Mg₃Zn₃Se₅Te in #156 by DFT-PBEsol -> hole effective mass mh* harmonically averaged over directions 0.312 m0
C₁₂H₁₂N₂O₂ in #2, at 3 gigapascals by rVV10 (remark: doubtful) -> hole effective mass mh* harmonically averaged over directions 2.790 m0
K₂NiPbO₄ in #10 by hybrid DFT (HSE06) -> hole effective mass mh* harmonically averaged over directions 1.436 m0, largest local magnetic moment (spin contribution) 1.752 Bohr magnetons
ScIn₂AlN₄ in #123 by DFT-PBEsol -> hole effective mass mh* harmonically averaged over directions 0.436 m0, Hill-averaged shear modulus GH 125.6 GPa, Young's modulus (Voigt–Reuss–Hill average) 312.0 GPa, c11 331.0 GPa, c12 139.0 GPa
Ba₂MoO₅ in #107 by AM05 (remark: doubtful) -> hole effective mass mh* harmonically averaged over directions 6.512 m0
Ca₃YNP₂ in #71, [001] axis strained uniaxially by -1.5% by DFT-PBEsol -> hole effective mass mh* harmonically averaged over directions 0.249 m0, strain energy per atom 2.232 meV atom⁻¹, uniaxial stress (tension positive) -2.158 GPa
ScGa2AlN4 in Pm, at 2 GPa by r2SCAN+rVV10 (remark: doubtful) -> hole effective mass mh* harmonically averaged over directions 0.655 m0
SrAu₂GeS₂Se₂ in #18, P21212-ordered, unlike-pair fraction 54% by DFT (r2SCAN) -> hole effective mass mh* harmonically averaged over directions 0.659 m0